{"compound": "4H-SiC", "space_group": "P6_3mc, hexagonal", "system": "Sc substituting for Si complexed with the C self-interstitial", "method": "HSE06 hybrid DFT", "remark": "Sc_Si–C_i(+3) can rearrange into a lower defect; Sc_Si–C_i(+3) may not be converged", "net magnetic moment of the defect with charge +3 [μ_B]": 0}
{"compound": "hexagonal SnMn3", "system": "dilute limit of Ru doping", "method": "r2SCAN meta-GGA", "remark": "it replaces Mn", "solution energy at the solubility limit [eV]": 0.12, "solute-induced volume change [Å³ per solute atom]": -2.4, "solute magnetic moment [μ_B]": 0.4}
{"compound": "Ta3FeS6", "space_group": "P6_322, hexagonal", "method": "r2SCAN meta-GGA", "atomic volume [Å^3/atom]": 18}
{"compound": "AgCu2PSe4", "space_group": "I-42m", "system": "(110) surface, ending in AgPSe2 over Se, from the bulk band edges", "method": "HSE06 hybrid DFT", "VBM depth below vacuum [eV]": 6.1}
{"compound": "MgNa6S4", "space_group": "P6_3mc, hexagonal", "system": "Mg-on-Na antisite defect, site 6c at 0.15 0.85 0", "method": "DD-RSH-CAM", "remark": "further charges may be stable", "(1+/1-) CTL above the VBM [eV]": 4.66, "(1+/1-) CTL below the CBM [eV]": 0.20}
{"compound": "Cs2I4O11", "space_group": "P2_1/c, monoclinic", "method": "r2SCAN with HSE06 band edges", "p-type doping limit above the VBM [eV]": 1.25, "n-type doping limit below the CBM [eV]": 1.69}
{"compound": "TlOCl", "space_group": "Pmmn", "method": "r2SCAN+rVV10", "d_NN(Tl–O) [Å]": 2.21, "d_NN(Tl–Cl) [Å]": 2.60}
{"compound": "TiAlGa (Ga content 25%)", "space_group": "P4/mmm, tetragonal", "system": "random substitutional alloy", "method": "r2SCAN meta-GGA", "atomic volume [Å^3/atom]": 16}